DFT results

We ran r²SCAN on Ag6SnF12 [R-3] and found that its elongation of the equilibrium crystal shape is 1, its flatness of the equilibrium crystal shape is 1.15, its area-weighted mean surface energy from the Wulff construction is 0.26 J/m^2 and its formation energy E_f of 5 nm NPs is -1.614 eV atom⁻¹.
When orthorhombic Ru4Si3 [Pnma, #62] is calculated with r²SCAN, the elongation of the equilibrium crystal shape is 1.02, the flatness of the equilibrium crystal shape is 1, the area fraction of the dominant facet family in the Wulff shape is 32 %, the area-weighted mean surface energy from the Wulff construction is 2.19 J/m^2, the formation energy E_f of 5 nm NPs is -0.333 eV atom⁻¹ and the particle sphericity from the Wulff construction is 0.94.
When trigonal Pb2Zr5B8 [P3m1, #156] is calculated with r²SCAN, the elongation of the equilibrium crystal shape is 1, the flatness of the equilibrium crystal shape is 1.99, the area fraction of the dominant facet family in the Wulff shape is 44 %, the area-weighted mean surface energy from the Wulff construction is 1.62 J/m^2, the formation energy E_f of 5 nm NPs is -0.543 eV atom⁻¹ and the particle sphericity from the Wulff construction is 0.86.
We ran r2SCAN+U on tetragonal Mo2WO6 [P42/mnm, #136] and found that its elongation of the equilibrium crystal shape is 1.17, its flatness of the equilibrium crystal shape is 1, its area-weighted mean surface energy from the Wulff construction is 1.57 J/m^2, its formation energy E_f of 5 nm NPs is -1.958 eV atom⁻¹ and its particle sphericity from the Wulff construction is 0.96.
We ran r²SCAN on D019 GaMn3 and found that its elongation of the equilibrium crystal shape is 1.11, its flatness of the equilibrium crystal shape is 1, its area fraction of the dominant facet family in the Wulff shape is 42 %, its area-weighted mean surface energy from the Wulff construction is 1.40 J/m^2, its formation energy E_f of 5 nm NPs is 0.010 eV atom⁻¹ and its particle sphericity from the Wulff construction is 0.93.
We ran r2SCAN+U on orthorhombic V2Zn3O8 [Cmce, #64] and found that its elongation of the equilibrium crystal shape is 1.08, its flatness of the equilibrium crystal shape is 1.1, its area fraction of the dominant facet family in the Wulff shape is 41 %, its area-weighted mean surface energy from the Wulff construction is 0.72 J/m^2, its formation energy E_f of 5 nm NPs is -2.021 eV atom⁻¹ and its particle sphericity from the Wulff construction is 0.93.
We ran r²SCAN on monoclinic Ru2Bi5O12 [C2/m, #12] and found that its elongation of the equilibrium crystal shape is 1.14 and its area-weighted mean surface energy from the Wulff construction is 0.48 J/m^2.
When trigonal Co4Cu3CsGe2O12 [P321, #150] is calculated with r2SCAN+U, the elongation of the equilibrium crystal shape is 1.
When rhombohedral AlCu5NiKAs2 [R3m, #160] is calculated with r²SCAN, the elongation of the equilibrium crystal shape is 1 and the area fraction of the dominant facet family in the Wulff shape is 40 %.
We ran r²SCAN on Ti8IrPt7Ge8 [Pm] and found that its elongation of the equilibrium crystal shape is 1.07, its flatness of the equilibrium crystal shape is 1.07, its area fraction of the dominant facet family in the Wulff shape is 27 %, its area-weighted mean surface energy from the Wulff construction is 1.66 J/m^2, its formation energy E_f of 5 nm NPs is -0.627 eV atom⁻¹ and its particle sphericity from the Wulff construction is 0.94.
We ran r2SCAN+rVV10 on Cs2HgBe11NiHf12Te12 [P1] and found that its elongation of the equilibrium crystal shape is 1.02, its flatness of the equilibrium crystal shape is 4.35, its area fraction of the dominant facet family in the Wulff shape is 67 %, its area-weighted mean surface energy from the Wulff construction is 0.50 J/m^2, its formation energy E_f of 5 nm NPs is -0.542 eV atom⁻¹ and its particle sphericity from the Wulff construction is 0.65.
When rhombohedral InTe [R3m, #160] is calculated with r2SCAN+rVV10, the elongation of the equilibrium crystal shape is 1.
When rhombohedral Sc4N3 [R-3m, #166] is calculated with r²SCAN, the elongation of the equilibrium crystal shape is 1, the flatness of the equilibrium crystal shape is 1.08, the area-weighted mean surface energy from the Wulff construction is 1.39 J/m^2 and the formation energy E_f of 5 nm NPs is -1.711 eV atom⁻¹.
We ran r²SCAN on Ti4ZnN2 [Cmcm] and found that its elongation of the equilibrium crystal shape is 1.08, its flatness of the equilibrium crystal shape is 1.07, its area fraction of the dominant facet family in the Wulff shape is 48 %, its area-weighted mean surface energy from the Wulff construction is 2.12 J/m^2, its formation energy E_f of 5 nm NPs is -1.068 eV atom⁻¹ and its particle sphericity from the Wulff construction is 0.91.
We ran r²SCAN on triclinic Zr5Bi2O13 [P-1, #2] and found that its elongation of the equilibrium crystal shape is 1.09, its flatness of the equilibrium crystal shape is 1.3, its area fraction of the dominant facet family in the Wulff shape is 19 %, its area-weighted mean surface energy from the Wulff construction is 0.90 J/m^2, its formation energy E_f of 5 nm NPs is -2.973 eV atom⁻¹ and its particle sphericity from the Wulff construction is 0.88.
We ran r²SCAN on NaSc5Ir4Ag2 [I4/mmm] and found that its elongation of the equilibrium crystal shape is 1, its flatness of the equilibrium crystal shape is 5.87, its area fraction of the dominant facet family in the Wulff shape is 75 %, its area-weighted mean surface energy from the Wulff construction is 0.55 J/m^2, its formation energy E_f of 5 nm NPs is -0.661 eV atom⁻¹ and its particle sphericity from the Wulff construction is 0.57.
When trigonal SbTe5 [P-3m1, #164] is calculated with r2SCAN+D4, the elongation of the equilibrium crystal shape is 1 and the area fraction of the dominant facet family in the Wulff shape is 51 %.
We ran r²SCAN on triclinic Sc10C3O8 [P-1, #2] and found that its elongation of the equilibrium crystal shape is 1.03, its flatness of the equilibrium crystal shape is 1.04, its area fraction of the dominant facet family in the Wulff shape is 28 %, its area-weighted mean surface energy from the Wulff construction is 1.27 J/m^2, its formation energy E_f of 5 nm NPs is -2.639 eV atom⁻¹ and its particle sphericity from the Wulff construction is 0.85.
We ran r²SCAN on tetragonal NiPrSiN [P4/nmm, #129] and found that its elongation of the equilibrium crystal shape is 1, its flatness of the equilibrium crystal shape is 1.2, its area fraction of the dominant facet family in the Wulff shape is 51 %, its area-weighted mean surface energy from the Wulff construction is 1.41 J/m^2, its formation energy E_f of 5 nm NPs is -0.981 eV atom⁻¹ and its particle sphericity from the Wulff construction is 0.91.
When MgGa2GeN4 [I-42m] is calculated with r²SCAN, the elongation of the equilibrium crystal shape is 1, the flatness of the equilibrium crystal shape is 1, the area fraction of the dominant facet family in the Wulff shape is 63 %, the area-weighted mean surface energy from the Wulff construction is 2.02 J/m^2, the formation energy E_f of 5 nm NPs is -0.478 eV atom⁻¹ and the particle sphericity from the Wulff construction is 0.91.
We ran r²SCAN on rhombohedral Hf5CN4 [R-3m, #166] and found that its elongation of the equilibrium crystal shape is 1, its flatness of the equilibrium crystal shape is 1.02, its area-weighted mean surface energy from the Wulff construction is 1.74 J/m^2, its formation energy E_f of 5 nm NPs is -1.563 eV atom⁻¹ and its particle sphericity from the Wulff construction is 0.82.
When Ca2Hg3CdO6 [C2/m] is calculated with r²SCAN, the elongation of the equilibrium crystal shape is 2.16, the flatness of the equilibrium crystal shape is 1, the area fraction of the dominant facet family in the Wulff shape is 67 %, the area-weighted mean surface energy from the Wulff construction is 0.45 J/m^2, the formation energy E_f of 5 nm NPs is -1.483 eV atom⁻¹ and the particle sphericity from the Wulff construction is 0.73.
We ran r2SCAN+rVV10 on rhombohedral HfSrAs2 [R-3m, #166] and found that its elongation of the equilibrium crystal shape is 1.07, its flatness of the equilibrium crystal shape is 1, its area fraction of the dominant facet family in the Wulff shape is 100 %, its area-weighted mean surface energy from the Wulff construction is 0.74 J/m^2, its formation energy E_f of 5 nm NPs is -1.173 eV atom⁻¹ and its particle sphericity from the Wulff construction is 0.81.
When tetragonal Hg3Y2Na2 [P4mm, #99] is calculated with r2SCAN+rVV10, the elongation of the equilibrium crystal shape is 1, the flatness of the equilibrium crystal shape is 3, the area fraction of the dominant facet family in the Wulff shape is 59 %, the area-weighted mean surface energy from the Wulff construction is 0.50 J/m^2, the formation energy E_f of 5 nm NPs is -0.273 eV atom⁻¹ and the particle sphericity from the Wulff construction is 0.74.
When monoclinic Nb2La5O12 [C2/m, #12] is calculated with r²SCAN, the elongation of the equilibrium crystal shape is 1.48, the flatness of the equilibrium crystal shape is 1.15, the area fraction of the dominant facet family in the Wulff shape is 52 %, the area-weighted mean surface energy from the Wulff construction is 0.85 J/m^2, the formation energy E_f of 5 nm NPs is -3.406 eV atom⁻¹ and the particle sphericity from the Wulff construction is 0.88.
When rhombohedral AlCo3Fe5Zr3 [R3m, #160] is calculated with r²SCAN, the elongation of the equilibrium crystal shape is 1, the flatness of the equilibrium crystal shape is 1.02, the area fraction of the dominant facet family in the Wulff shape is 30 %, the area-weighted mean surface energy from the Wulff construction is 2.30 J/m^2, the formation energy E_f of 5 nm NPs is 0.024 eV atom⁻¹ and the particle sphericity from the Wulff construction is 0.98.
We ran r²SCAN on Zr5Al3C [P63/mcm] and found that its elongation of the equilibrium crystal shape is 1.05, its flatness of the equilibrium crystal shape is 1, its area fraction of the dominant facet family in the Wulff shape is 32 %, its area-weighted mean surface energy from the Wulff construction is 1.82 J/m^2, its formation energy E_f of 5 nm NPs is -0.305 eV atom⁻¹ and its particle sphericity from the Wulff construction is 0.97.
When tetragonal Bi4Ca10O3 [I4/mmm, #139] is calculated with r2SCAN+rVV10, the elongation of the equilibrium crystal shape is 1, the flatness of the equilibrium crystal shape is 1.67, the area fraction of the dominant facet family in the Wulff shape is 46 %, the area-weighted mean surface energy from the Wulff construction is 0.45 J/m^2, the formation energy E_f of 5 nm NPs is -1.653 eV atom⁻¹ and the particle sphericity from the Wulff construction is 0.84.
We ran r²SCAN on rhombohedral SiB6 [R-3m, #166] and found that its elongation of the equilibrium crystal shape is 1, its flatness of the equilibrium crystal shape is 1.16, its area fraction of the dominant facet family in the Wulff shape is 41 %, its area-weighted mean surface energy from the Wulff construction is 1.68 J/m^2, its formation energy E_f of 5 nm NPs is 0.172 eV atom⁻¹ and its particle sphericity from the Wulff construction is 0.93.
When K3CaY3Sc6Ni6Bi8Se3 [P3m1] is calculated with r2SCAN+rVV10, the elongation of the equilibrium crystal shape is 1, the flatness of the equilibrium crystal shape is 1.83, the area fraction of the dominant facet family in the Wulff shape is 40 %, the area-weighted mean surface energy from the Wulff construction is 0.78 J/m^2 and the formation energy E_f of 5 nm NPs is -0.729 eV atom⁻¹.
We ran r²SCAN on trigonal Hg4Zr6Sc3B16 [P3m1, #156] and found that its elongation of the equilibrium crystal shape is 1, its flatness of the equilibrium crystal shape is 6.8, its area fraction of the dominant facet family in the Wulff shape is 76 % and its area-weighted mean surface energy from the Wulff construction is 0.83 J/m^2.
When monoclinic MgYLa2O5Cl [P21/c, #14] is calculated with r2SCAN+rVV10, the elongation of the equilibrium crystal shape is 1.01, the flatness of the equilibrium crystal shape is 3.08, the area fraction of the dominant facet family in the Wulff shape is 60 %, the area-weighted mean surface energy from the Wulff construction is 0.66 J/m^2, the formation energy E_f of 5 nm NPs is -3.407 eV atom⁻¹ and the particle sphericity from the Wulff construction is 0.73.